Simulation summary

| Crystal | Space group | Functional | Result |
|---|---|---|---|
| tetragonal PdRbAsS4 | I4/mcm, no. 140 | r²SCAN+rVV10 | electron DOS effective mass 1.4 mₑ; effective density of states for electrons at T = 300 K 4.2e+19 cm⁻³; ΔE to next CB 0.39 eV; effective hole mass 2.6 mₑ; density-of-states mass md* for holes 2.6 mₑ; effective valence band density of states (300 K) 1e+20 cm⁻³ |
| tetragonal GaLa3O | P4/mmm, no. 123 | r²SCAN | imaginary dielectric function ε2 (interband only) at 0.5 eV 69; imaginary dielectric function ε2 (interband only) at 0.75 eV 46; imaginary dielectric function ε2 (interband only) at 1 eV 34; imaginary dielectric function ε2 (interband only) at 1.25 eV 26; imaginary dielectric function ε2 (interband only) at 1.5 eV 22; imaginary dielectric function ε2 (interband only) at 2 eV 18 |
| triclinic LiV2F10·2H2O | P1, no. 1 | r²SCAN+U+rVV10 | average QTAIM charge of Li 0.91 e; average QTAIM charge of V 2.53 e; average QTAIM charge of O -1.21 e; average QTAIM charge of H 0.67 e; average QTAIM charge of F -0.62 e |
| monoclinic Zn7Au4Ca3 | C2/m, no. 12 | r²SCAN | cell volume per atom 18.9 Å3/atom |